Relaxed structures from a DFT study of Te on Ge's site at the 90° Shockley partial in Ge (Fd-3m)

They can include metastable forms and reference structures, such as a clean host or a free molecule. Learned potentials proposed many of the starting structures, and made any amorphous part.

The defect in the dipole's cell (Ge575Te), relaxed in r2SCAN:
576
Lattice="19.6782 -19.7375 0.0104 21.9969 19.7375 -0.0297 0 0 16.0607" pbc="T T T"
Ge 20.514 -16.854 0.021
Ge 22.793 -16.018 0.019
Ge 15.74 -13.555 0.016
Ge 22.696 -13.563 0.014
Ge 18.06 -12.733 0.019
Ge 24.972 -12.702 0.01
Ge 11.009 -10.309 0.021
Ge 18.024 -10.266 0.014
Ge 24.935 -10.265 0.006
Ge 20.345 -9.447 0.011
Ge 20.372 -6.985 0.011
Ge 27.23 -7.03 -0.006
Ge 29.533 -6.278 0.019
Ge 15.731 -6.159 0.006
Ge 22.694 -6.16 0.006
Ge 8.616 -6.148 0.013
Ge 29.572 -3.868 0.02
Ge 8.533 -3.671 0.003
Ge 15.834 -3.689 0.006
Ge 22.799 -3.7 0.007
Ge 31.825 -2.999 0.033
Ge 3.838 -2.878 0.026
Ge 18.205 -2.878 0.005
Ge 25.121 -2.866 -0.002
Ge 18.517 -0.424 0.012
Ge 38.352 -0.446 0.002
Ge 1.153 0.419 0.039
Ge 20.85 0.418 -0.006
Ge 7.679 2.919 0
Ge 21.151 2.871 0.004
Ge 35.517 2.87 0.007
Ge 14.36 3.021 0.019
Ge 30.608 3.545 0.004
Ge 23.499 3.699 0.002
Ge 37.839 3.716 -0.001
Ge 16.662 3.768 0.005
Ge 30.648 6.055 -0.001
Ge 16.722 6.205 0.005
Ge 23.612 6.161 0.001
Ge 32.996 6.918 -0.007
Ge 19.027 7.01 -0.001
Ge 25.955 6.969 0.003
Ge 25.985 9.438 -0.001
Ge 19.048 9.459 0.001
Ge 14.455 10.265 0.017
Ge 21.354 10.28 -0.006
Ge 28.319 10.253 0.009
Ge 14.418 12.702 0.039
Ge 21.321 12.737 -0.009
Ge 28.294 12.732 -0.002
Ge 16.708 13.521 -0.005
Ge 23.626 13.562 -0.008
Ge 23.533 16.022 -0.008
Ge 18.914 16.829 -0.006
Ge 3.514 -0.413 0.088
Ge 7.957 0.45 0.077
Ge 13.924 0.643 0.278
Ge 11.607 0.651 1.311
Ge 11.046 3.004 1.845
Ge 12.199 -6.085 1.947
Ge 12.236 -3.579 1.879
Ge 8.721 7.071 1.94
Ge 17.062 -16.836 2.03
Ge 19.357 -16.006 2.031
Ge 19.244 -13.549 2.024
Ge 26.129 -13.524 2.003
Ge 14.509 -12.796 2.025
Ge 21.545 -12.727 2.02
Ge 14.503 -10.298 2.015
Ge 21.504 -10.27 2.016
Ge 28.377 -10.245 1.983
Ge 16.842 -9.463 2.024
Ge 30.697 -9.501 2.006
Ge 9.839 -9.444 2.027
Ge 23.806 -9.437 2.015
Ge 30.677 -7.086 2.01
Ge 16.874 -6.983 2.026
Ge 23.827 -6.985 2.014
Ge 9.847 -6.933 2.015
Ge 19.218 -6.168 2.021
Ge 26.134 -6.168 2.002
Ge 5.042 -3.691 2.039
Ge 19.323 -3.701 2.026
Ge 26.228 -3.713 2.001
Ge 35.197 -3.106 2.025
Ge 21.669 -2.873 2.014
Ge 28.539 -2.908 2.01
Ge 7.362 -2.827 2.048
Ge 14.679 -2.817 1.991
Te 34.668 -0.481 1.964
Ge 21.93 -0.415 2.014
Ge 28.753 -0.428 1.975
Ge 17.488 0.425 2.042
Ge 24.284 0.412 1.973
Ge 39.416 0.442 2
Ge 4.273 2.888 2.021
Ge 17.719 2.882 2.017
Ge 24.646 2.86 2.004
Ge 34.15 3.509 2.01
Ge 27.045 3.644 1.997
Ge 20.04 3.707 2.013
Ge 6.517 3.771 1.985
Ge 13.275 3.9 2
Ge 34.166 6.041 2.001
Ge 27.126 6.123 2.003
Ge 20.147 6.165 2.008
Ge 13.301 6.305 2.01
Ge 29.494 6.902 2.025
Ge 15.61 7.039 2.012
Ge 22.468 6.994 2.006
Ge 29.511 9.411 2.011
Ge 15.609 9.468 2.018
Ge 22.503 9.455 2.005
Ge 17.903 10.283 2.007
Ge 24.825 10.278 2.004
Ge 17.869 12.729 2.005
Ge 24.8 12.745 2.004
Ge 20.161 13.548 2.003
Ge 27.121 13.578 2.005
Ge 20.071 15.997 1.998
Ge 22.346 16.847 1.998
Ge 22.051 19.312 2.007
Ge 32.948 -6.222 2.062
Ge 32.872 -3.774 2.09
Ge 15.176 -0.385 2.088
Ge 4.683 0.437 2.096
Ge 31.693 2.698 2.07
Ge 7.095 -0.355 2.203
Ge 31.134 0.262 2.251
Ge 11.744 -0.356 3.613
Ge 11.134 -2.765 3.914
Ge 9.892 3.857 3.866
Ge 9.877 6.28 3.924
Ge 20.525 -16.846 4.04
Ge 22.803 -16.006 4.038
Ge 15.747 -13.56 4.029
Ge 22.697 -13.555 4.028
Ge 18.065 -12.736 4.031
Ge 24.984 -12.724 4.02
Ge 11.007 -10.312 4.029
Ge 18.028 -10.273 4.027
Ge 24.94 -10.281 4.017
Ge 20.348 -9.453 4.024
Ge 27.232 -9.462 3.999
Ge 13.334 -9.432 4.013
Ge 20.376 -6.993 4.023
Ge 27.228 -7.036 4.007
Ge 13.351 -6.926 3.99
Ge 29.537 -6.303 4.007
Ge 22.693 -6.163 4.021
Ge 8.686 -6.059 4.033
Ge 15.712 -6.132 4.031
Ge 29.546 -3.898 4.004
Ge 22.796 -3.707 4.017
Ge 15.786 -3.649 4.039
Ge 8.675 -3.537 4.028
Ge 3.81 -2.887 4.037
Ge 18.179 -2.863 4.035
Ge 25.117 -2.886 4.008
Ge 3.491 -0.422 4.045
Ge 25.319 -0.429 4.004
Ge 38.36 -0.443 4.002
Ge 1.167 0.429 4.026
Ge 27.63 0.368 3.966
Ge 28.153 2.796 4.037
Ge 14.296 2.909 3.984
Ge 21.158 2.874 4.02
Ge 35.523 2.874 3.998
Ge 7.627 3.018 4.02
Ge 16.608 3.713 4.019
Ge 23.507 3.703 4.01
Ge 37.846 3.715 4.003
Ge 16.7 6.167 4.017
Ge 23.62 6.169 4.01
Ge 32.995 6.912 4.014
Ge 19.01 6.986 4.013
Ge 25.966 6.982 4.004
Ge 12.166 7.071 4.017
Ge 19.038 9.439 4.01
Ge 12.157 9.488 4.023
Ge 26.003 9.459 4.007
Ge 14.462 10.268 4.023
Ge 21.344 10.267 4.014
Ge 28.344 10.288 4.009
Ge 14.432 12.699 4.039
Ge 21.314 12.724 4.013
Ge 28.343 12.786 4.006
Ge 16.718 13.525 4.02
Ge 23.615 13.552 4.01
Ge 23.515 16.01 4.008
Ge 18.933 16.832 4.011
Ge 36.352 -3.763 4.073
Ge 18.482 -0.408 4.098
Ge 14.038 0.447 4.068
Ge 20.844 0.421 4.051
Ge 36.049 0.439 4.053
Ge 30.611 3.536 4.112
Ge 30.644 6.051 4.065
Ge 31.774 -2.994 4.162
Ge 8.059 0.63 4.306
Ge 31.241 -0.635 4.635
Ge 10.366 0.642 5.348
Ge 28.935 -0.634 5.752
Ge 10.926 2.984 5.875
Ge 19.343 -16.017 6.048
Ge 19.237 -13.558 6.043
Ge 26.128 -13.507 6.043
Ge 14.558 -12.737 6.035
Ge 21.54 -12.734 6.039
Ge 14.53 -10.26 6.02
Ge 21.498 -10.278 6.035
Ge 28.386 -10.254 6.001
Ge 23.801 -9.451 6.025
Ge 30.686 -9.457 6.034
Ge 9.838 -9.449 6.038
Ge 16.863 -9.444 6.031
Ge 16.891 -6.975 6.028
Ge 23.818 -7.003 6.028
Ge 30.675 -7.035 6.038
Ge 9.846 -6.942 6.037
Ge 19.231 -6.164 6.03
Ge 26.123 -6.196 6.017
Ge 12.193 -6.093 6.014
Ge 26.183 -3.759 6.02
Ge 5.023 -3.713 6.033
Ge 19.339 -3.703 6.029
Ge 12.222 -3.589 5.99
Ge 28.489 -3.012 5.999
Ge 21.685 -2.871 6.028
Ge 35.169 -2.922 6.042
Ge 7.324 -2.824 6.024
Ge 34.925 -0.453 5.998
Ge 21.965 -0.418 6.044
Ge 24.295 0.424 6.029
Ge 39.437 0.431 6.017
Ge 4.279 2.902 6.035
Ge 17.704 2.875 6.032
Ge 24.63 2.875 6.025
Ge 13.236 3.744 6.001
Ge 20.035 3.701 6.026
Ge 27.006 3.684 6.02
Ge 34.318 3.667 6.041
Ge 6.528 3.796 6.048
Ge 34.235 6.144 6.019
Ge 13.27 6.189 6.008
Ge 20.143 6.163 6.023
Ge 27.109 6.153 6.021
Ge 15.575 6.997 6.02
Ge 22.469 6.984 6.02
Ge 29.466 6.953 6.037
Ge 8.736 7.051 5.959
Ge 15.592 9.44 6.027
Ge 22.502 9.445 6.02
Ge 29.499 9.443 6.023
Ge 17.896 10.252 6.017
Ge 24.824 10.264 6.018
Ge 17.873 12.696 6.018
Ge 24.795 12.73 6.015
Ge 20.157 13.55 6.02
Ge 27.113 13.558 6.013
Ge 20.078 16.005 6.027
Ge 22.357 16.851 6.02
Ge 22.099 19.323 6.022
Ge 17.043 -16.85 6.051
Ge 32.977 -6.266 6.07
Ge 32.948 -3.847 6.105
Ge 14.632 -2.815 6.073
Ge 6.813 -0.385 6.134
Ge 4.513 0.434 6.077
Ge 17.313 0.431 6.108
Ge 31.994 2.794 6.109
Ge 14.89 -0.346 6.211
Ge 32.626 0.381 6.358
Ge 10.231 -0.39 7.626
Ge 10.854 -2.803 7.921
Ge 27.926 0.343 7.854
Ge 9.893 3.844 7.916
Ge 15.743 -13.56 8.049
Ge 22.705 -13.553 8.046
Ge 24.982 -12.687 8.042
Ge 11.01 -10.297 8.048
Ge 18.026 -10.265 8.045
Ge 24.951 -10.245 8.037
Ge 13.346 -9.453 8.029
Ge 20.348 -9.445 8.042
Ge 27.252 -9.427 8.01
Ge 13.379 -6.965 8.005
Ge 20.376 -6.983 8.042
Ge 27.269 -6.987 8.025
Ge 15.732 -6.157 8.037
Ge 22.7 -6.158 8.037
Ge 29.577 -6.188 8.043
Ge 8.615 -6.147 8.042
Ge 36.335 -3.794 8.017
Ge 8.532 -3.67 8.033
Ge 15.835 -3.687 8.038
Ge 22.805 -3.697 8.039
Ge 29.608 -3.743 8.047
Ge 18.206 -2.876 8.039
Ge 25.137 -2.873 8.028
Ge 25.506 -0.428 7.964
Ge 38.358 -0.435 8.015
Ge 20.858 0.42 8.039
Ge 36.05 0.379 7.982
Ge 28.204 2.809 7.985
Ge 35.536 2.82 8.046
Ge 7.677 2.919 8.031
Ge 21.153 2.873 8.038
Ge 14.358 3.019 8.049
Ge 30.62 3.588 8.04
Ge 23.502 3.7 8.037
Ge 37.837 3.712 8.037
Ge 16.659 3.77 8.034
Ge 30.649 6.088 8.029
Ge 16.72 6.207 8.031
Ge 23.611 6.162 8.033
Ge 9.867 6.266 7.968
Ge 32.999 6.935 8.021
Ge 12.166 7.04 8.008
Ge 19.026 7.011 8.029
Ge 25.955 6.968 8.035
Ge 25.985 9.439 8.031
Ge 12.158 9.461 8.014
Ge 19.048 9.46 8.031
Ge 14.461 10.249 8.04
Ge 21.354 10.28 8.027
Ge 28.318 10.256 8.035
Ge 21.322 12.736 8.028
Ge 28.293 12.734 8.027
Ge 16.721 13.508 8.015
Ge 23.626 13.562 8.025
Ge 23.535 16.021 8.028
Ge 18.907 16.835 8.022
Ge 20.523 -16.85 8.058
Ge 22.801 -16.011 8.052
Ge 18.061 -12.732 8.05
Ge 31.923 -2.986 8.146
Ge 3.84 -2.879 8.059
Ge 3.527 -0.413 8.13
Ge 18.522 -0.423 8.05
Ge 1.175 0.424 8.093
Ge 7.954 0.45 8.109
Ge 14.437 12.677 8.063
Ge 13.919 0.642 8.309
Ge 32.491 -0.639 8.634
Ge 11.603 0.651 9.341
Ge 34.77 -0.63 9.789
Ge 12.235 -3.577 9.91
Ge 11.044 3.003 9.876
Ge 26.129 -13.524 10.034
Ge 14.505 -10.296 10.045
Ge 21.508 -10.269 10.046
Ge 28.377 -10.245 10.014
Ge 30.689 -9.492 10.03
Ge 23.81 -9.432 10.046
Ge 30.678 -7.074 10.036
Ge 23.836 -6.981 10.044
Ge 9.846 -6.929 10.045
Ge 26.145 -6.16 10.034
Ge 12.199 -6.082 9.977
Ge 26.239 -3.706 10.039
Ge 35.221 -3.019 10.035
Ge 21.68 -2.87 10.046
Ge 14.678 -2.815 10.022
Ge 21.984 -0.416 10.037
Ge 28.776 -0.435 10.001
Ge 24.371 0.403 10.001
Ge 39.394 0.423 10.037
Ge 17.717 2.886 10.047
Ge 24.664 2.858 10.031
Ge 34.171 3.53 10.03
Ge 27.062 3.631 10.031
Ge 20.039 3.711 10.044
Ge 6.517 3.772 10.017
Ge 13.274 3.898 10.029
Ge 27.132 6.117 10.03
Ge 34.163 6.053 10.025
Ge 20.144 6.169 10.039
Ge 13.301 6.303 10.039
Ge 15.61 7.034 10.041
Ge 22.467 6.994 10.038
Ge 8.719 7.071 9.971
Ge 29.508 9.425 10.04
Ge 15.613 9.459 10.047
Ge 22.501 9.456 10.038
Ge 17.904 10.282 10.039
Ge 24.824 10.278 10.035
Ge 17.867 12.726 10.038
Ge 24.799 12.744 10.036
Ge 20.156 13.554 10.034
Ge 27.121 13.576 10.037
Ge 20.06 16.004 10.03
Ge 22.339 16.847 10.03
Ge 22.038 19.31 10.044
Ge 17.06 -16.852 10.06
Ge 19.352 -16.009 10.062
Ge 19.243 -13.552 10.054
Ge 14.508 -12.793 10.053
Ge 21.545 -12.726 10.05
Ge 16.843 -9.46 10.054
Ge 9.839 -9.438 10.057
Ge 16.877 -6.98 10.056
Ge 32.973 -6.3 10.102
Ge 19.222 -6.166 10.052
Ge 32.967 -3.886 10.138
Ge 5.041 -3.692 10.072
Ge 19.33 -3.698 10.056
Ge 28.552 -2.901 10.065
Ge 7.362 -2.829 10.08
Ge 15.173 -0.384 10.118
Ge 4.686 0.437 10.137
Ge 17.483 0.428 10.072
Ge 31.704 2.77 10.109
Ge 4.274 2.888 10.054
Ge 29.491 6.923 10.055
Ge 7.097 -0.356 10.239
Ge 31.083 0.366 10.314
Ge 11.742 -0.356 11.643
Ge 11.133 -2.765 11.945
Ge 35.789 0.353 11.88
Ge 9.891 3.855 11.896
Ge 24.942 -10.278 12.049
Ge 27.233 -9.455 12.03
Ge 13.336 -9.428 12.042
Ge 27.235 -7.026 12.042
Ge 13.353 -6.923 12.02
Ge 29.543 -6.285 12.038
Ge 22.698 -6.16 12.05
Ge 22.808 -3.702 12.048
Ge 25.13 -2.873 12.045
Ge 38.196 -0.435 11.978
Ge 35.493 2.826 12.01
Ge 14.295 2.91 12.014
Ge 21.164 2.874 12.046
Ge 23.515 3.697 12.036
Ge 37.815 3.686 12.022
Ge 23.623 6.164 12.038
Ge 9.875 6.277 11.953
Ge 32.998 6.926 12.04
Ge 19.008 6.99 12.047
Ge 25.969 6.976 12.032
Ge 12.163 7.068 12.043
Ge 19.035 9.443 12.045
Ge 12.153 9.484 12.045
Ge 26.004 9.455 12.036
Ge 21.341 10.27 12.045
Ge 28.344 10.288 12.043
Ge 21.308 12.728 12.043
Ge 28.342 12.786 12.038
Ge 23.612 13.552 12.041
Ge 23.51 16.01 12.036
Ge 18.904 16.849 12.033
Ge 20.522 -16.849 12.07
Ge 22.8 -16.007 12.069
Ge 15.733 -13.581 12.054
Ge 22.696 -13.556 12.059
Ge 18.053 -12.747 12.058
Ge 24.983 -12.723 12.051
Ge 11.009 -10.304 12.059
Ge 18.025 -10.28 12.055
Ge 20.346 -9.456 12.053
Ge 20.379 -6.993 12.052
Ge 8.686 -6.061 12.066
Ge 15.714 -6.129 12.061
Ge 29.578 -3.875 12.055
Ge 36.335 -3.771 12.068
Ge 15.788 -3.647 12.069
Ge 8.675 -3.538 12.06
Ge 31.827 -3.002 12.132
Ge 3.807 -2.889 12.068
Ge 18.181 -2.861 12.063
Ge 3.481 -0.424 12.081
Ge 18.492 -0.406 12.117
Ge 25.409 -0.42 12.051
Ge 27.767 0.33 12.094
Ge 1.151 0.425 12.062
Ge 14.034 0.447 12.097
Ge 20.861 0.419 12.064
Ge 28.169 2.787 12.076
Ge 7.627 3.016 12.05
Ge 30.597 3.587 12.142
Ge 16.607 3.715 12.051
Ge 30.643 6.084 12.094
Ge 16.699 6.169 12.05
Ge 14.467 10.238 12.06
Ge 14.445 12.657 12.083
Ge 16.713 13.524 12.053
Ge 8.061 0.629 12.339
Ge 31.333 -0.628 12.552
Ge 10.367 0.642 13.381
Ge 10.927 2.985 13.905
Ge 14.531 -10.259 14.048
Ge 28.381 -10.262 14.03
Ge 26.124 -6.182 14.049
Ge 12.193 -6.093 14.044
Ge 12.223 -3.589 14.02
Ge 35.142 -2.941 14.047
Ge 29.111 -0.64 13.977
Ge 34.891 -0.482 13.986
Ge 24.295 0.419 14.044
Ge 39.342 0.414 14
Ge 13.236 3.745 14.031
Ge 34.307 3.678 14.039
Ge 13.27 6.19 14.037
Ge 34.236 6.151 14.044
Ge 8.734 7.045 13.987
Ge 22.47 6.982 14.048
Ge 22.502 9.444 14.048
Ge 24.825 10.262 14.046
Ge 24.794 12.729 14.043
Ge 20.149 13.556 14.049
Ge 27.113 13.557 14.045
Ge 20.066 16.014 14.039
Ge 22.347 16.852 14.047
Ge 22.039 19.318 14.037
Ge 17.025 -16.857 14.068
Ge 19.33 -16.025 14.074
Ge 19.229 -13.564 14.07
Ge 26.125 -13.511 14.072
Ge 14.558 -12.737 14.06
Ge 21.534 -12.738 14.068
Ge 21.496 -10.279 14.064
Ge 9.839 -9.452 14.071
Ge 30.682 -9.47 14.058
Ge 16.863 -9.444 14.06
Ge 23.799 -9.45 14.055
Ge 30.665 -7.054 14.065
Ge 16.892 -6.975 14.056
Ge 23.82 -6.999 14.057
Ge 9.847 -6.944 14.069
Ge 32.966 -6.282 14.089
Ge 19.232 -6.164 14.058
Ge 32.923 -3.869 14.112
Ge 5.023 -3.714 14.063
Ge 19.341 -3.703 14.056
Ge 26.2 -3.738 14.056
Ge 28.516 -3.01 14.06
Ge 21.686 -2.871 14.055
Ge 7.323 -2.825 14.055
Ge 14.633 -2.814 14.102
Ge 21.968 -0.418 14.06
Ge 4.513 0.433 14.105
Ge 17.317 0.431 14.129
Ge 31.988 2.808 14.102
Ge 4.278 2.899 14.065
Ge 17.705 2.875 14.061
Ge 24.633 2.87 14.053
Ge 20.037 3.699 14.052
Ge 27.008 3.68 14.052
Ge 6.526 3.793 14.078
Ge 27.11 6.148 14.051
Ge 20.144 6.162 14.052
Ge 15.575 6.995 14.059
Ge 29.466 6.953 14.076
Ge 15.592 9.436 14.071
Ge 29.5 9.442 14.059
Ge 17.892 10.259 14.055
Ge 17.864 12.705 14.051
Ge 6.814 -0.386 14.164
Ge 14.892 -0.345 14.237
Ge 32.65 0.419 14.276
Ge 10.234 -0.39 15.657
Ge 27.822 0.333 15.91
Ge 36.058 0.435 15.92
Ge 9.894 3.845 15.946
Ge 27.231 -9.458 16.038
Ge 13.378 -6.969 16.035
Ge 36.332 -3.767 16.022
Ge 10.855 -2.803 15.951
Ge 31.265 -0.626 15.982
Ge 25.43 -0.415 16.025
Ge 28.177 2.792 16.027
Ge 9.868 6.267 15.998
Ge 12.167 7.04 16.039
Ge 12.157 9.461 16.043
Ge 13.344 -9.458 16.058
